When cubic dysprosium oxide (110) grown on cubic gallium phosphide (110) is calculated with r2SCAN+rVV10, the W_sep is 1.61 J/m2, the minimum interfacial distance is 1.90 Å and the interface dipole Δ is -2.63 eV. We ran HSE06 + spin-orbit coupling on an AlGaAs (Al content 12.5%)/In0.125Ga0.875As0.5P0.5 heterostructure grown on GaAs(001) and found that its E_c(In0.125Ga0.875As0.5P0.5) - E_c(Al0.125Ga0.875As) is 0.0726 eV, its E_v(Al0.125Ga0.875As) - E_v(In0.125Ga0.875As0.5P0.5) is 0.0967 eV, its calculated band gap of Al0.125Ga0.875As is 1.44 eV and its calculated band gap of In0.125Ga0.875As0.5P0.5 is 1.61 eV. We ran r2SCAN+rVV10 on β′-TaRu (101) grown on rock-salt potassium fluoride (100), lattice match 2 and found that its minimum interfacial distance is 2.10 Å and its interface dipole Δ is 4.10 eV. When dimolybdenum carbide on aluminum arsenide (001) is calculated with r2SCAN with HSE06 band edges (remark: this method failed a lab check: a barrier's change between two contacts on one III–V crystal; this method failed a lab check: a barrier's change between two nitrides or other such compounds on Si or Ge), the Schottky barrier to the conduction band is 0.761 eV and the Schottky barrier to the valence band is 1.23 eV. We ran r2SCAN+rVV10 with HSE06 band edges on I41/amd ThSiO4(110) on Pnnm InS(101) and found that its E_v(ThSiO4) - E_v(InS) is -2.99 eV and its E_c(ThSiO4) - E_c(InS) is 1.93 eV. We ran r2SCAN+rVV10 with HSE06 band edges on the rhombohedral KNdS2 (10-14)/cubic silicon (110) heterojunction, lattice match 2 (remark: 4f levels left out) and found that its E_v(KNdS2) - E_v(Si) is -1.89 eV and its E_c(KNdS2) - E_c(Si) is 0.0703 eV. When 1L tungsten diselenide in contact with tantalum disulfide is calculated with r2SCAN+rVV10 with HSE06 band edges (remark: this method failed a lab check: a barrier's change between two contacts, against spectra), the Schottky barrier to the conduction band is 1.91 eV and the Schottky barrier to the valence band is -0.159 eV. We ran r2SCAN+rVV10 with HSE06 band edges on the tetragonal PZT 50/50 (100) [perovskite (110)]/cubic lead telluride (110) heterojunction and found that its E_v(Pb2ZrTiO6) - E_v(PbTe) is -2.12 eV and its E_c(Pb2ZrTiO6) - E_c(PbTe) is 0.959 eV. We ran r2SCAN+rVV10 on hexagonal Yb3Si5 (10-10) grown on cubic iron monosilicide (100) and found that its minimum interfacial distance is 2.21 Å and its interface dipole Δ is -0.428 eV. When a tantalum nitride (11-20) [P-62m]/tetragonal Ba3In2O6 (001) stack is calculated with r2SCAN+rVV10 with HSE06 band edges (remark: this method failed a lab check: a barrier's change between two metals on one substrate), the Schottky barrier to the conduction band is -0.250 eV and the Schottky barrier to the valence band is 2.37 eV. When cubic rubidium chloride (100) grown on trigonal silicon nitride (10-10) is calculated with r2SCAN+rVV10, the W_sep is 1.10 J/m2, the minimum interfacial distance is 2.10 Å and the interface dipole Δ is -1.18 eV. We ran r2SCAN+rVV10 with HSE06 band edges on C2/m AlNbO4(001) on P-4m2 InGaAs2(001) [zincblende (100)] and found that its E_v(AlNbO4) - E_v(InGaAs2) is -4.54 eV and its E_c(AlNbO4) - E_c(InGaAs2) is 0.0127 eV.